{"formula": "BiNa2O6Ta", "sg": "R3", "xc": "MACE-MPA-0 (machine-learned potential)", "heat of formation [eV per atom]": -2.0}
{"formula": "Mg3Hg5S6Se2", "sg": "P3m1", "xc": "PET-OMat-S (machine-learned potential)", "heat of formation [eV per atom]": -0.6}
{"formula": "Ba2Se3S", "sg": "P1", "xc": "optB88-vdW", "heat of formation [eV per atom]": -1.5}
{"formula": "B2N5Sc3", "sg": "R3m", "xc": "optPBE-vdW", "heat of formation [eV per atom]": -0.9}